* MgCd3Te4 [R3m, #160]: DD-RSH-CAM calculated minimum vertical band gap 2.185 eV